DFT results

Task: estimate the DD-PBE0 on HSE06 geometries result for the (Au_Si–Liᵢ) defect complex in silicon (charge 0, spin 1, about C3v symmetry, nucleus: Si with 3 Si at 2.35 to 2.36 Å, 1 Au at 2.45 Å and 1 Li at 2.70 Å, 2.45 Å from the atom with the most spin, mean of 3 alike) (remark: the ground state is unsure; the isotropic part lacks core polarization).
Answer: isotropic hyperfine constant a(²⁹Si) -46.3 MHz and axial spin-dipolar term b of the ²⁹Si A-tensor (A∥ = a_iso + 2b) -13.1 MHz

Q: What does PBEsol on HSE06 geometries give for a substitutional Mg impurity at the Si site paired with a substitutional vanadium impurity at the Si site in 4H-silicon carbide (4H polytype, charge 0, spin 1/2, on the hexagonal site of Si and the quasi-cubic site of Si, about C1 symmetry, nucleus: Si with 4 C at 1.85 to 1.89 Å, 1.85 Å from the atom with the most spin, the higher in isotropic coupling's size of 2 such) (remark: the isotropic part lacks core polarization)?
A: The isotropic hyperfine constant a(²⁹Si) is 16.1 MHz and the axial spin-dipolar term b of the ²⁹Si A-tensor (A∥ = a_iso + 2b) is -1.69 MHz.

Task: estimate the r2SCAN on HSE06 geometries result for Mn_Si in zinc blende Si₀.₅Ge₀.₅ (an ordered alloy, charge 0, spin 3/2, about C3v symmetry, nucleus: Si with 4 Ge at 2.40 Å, 7.84 Å from the atom with the most spin, mean of 6 alike) (remark: may be spin-contaminated; sensitive to the k-mesh; the isotropic part lacks core polarization).
Answer: isotropic hyperfine constant a(²⁹Si) 1.44 MHz and axial spin-dipolar term b of the ²⁹Si A-tensor (A∥ = a_iso + 2b) 0.53 MHz

Task: estimate the r2SCAN on HSE06 geometries result for Tc on Si's site in β-Si3N4 (P63/m) (charge -2, spin 1/2, about C1 symmetry, nucleus: Si with 4 N at 1.65 to 1.77 Å, 3.06 Å from the atom with the most spin) (remark: the isotropic part lacks core polarization).
Answer: isotropic hyperfine constant a(²⁹Si) -44.7 MHz and axial spin-dipolar term b of the ²⁹Si A-tensor (A∥ = a_iso + 2b) -1.78 MHz

Task: estimate the DD-PBE0 on HSE06 geometries result for the (Si_Hf–Ti_Hf) defect complex in zircon-type hafnium orthosilicate (charge -1, spin 1/2, about Cs symmetry, nucleus: Si with 4 O at 1.63 to 1.65 Å, 3.12 Å from the atom with the most spin) (remark: the isotropic part lacks core polarization).
Answer: isotropic hyperfine constant a(²⁹Si) -5.56 MHz and axial spin-dipolar term b of the ²⁹Si A-tensor (A∥ = a_iso + 2b) -0.62 MHz